When ferroelectric LiNbO₃ is calculated with RPA@r2SCAN, the total-energy difference E − E_P4mm is -91.64 meV atom⁻¹.